Q: What does r2SCAN give for a CsB<sub>4</sub>CN<sub>3</sub>(0001) slab (space group #194)?
A: The γ<sub>surf</sub> is 0.3 J m⁻².

Q: What does r2SCAN give for GaRa<sub>3</sub>N<sub>3</sub> (space group #62)?
A: The theoretical density is 7.46 g/cm^3, the energy above the lowest-energy combination of other phases is 42 meV atom⁻¹ and the cohesive energy is 3.57 eV/atom.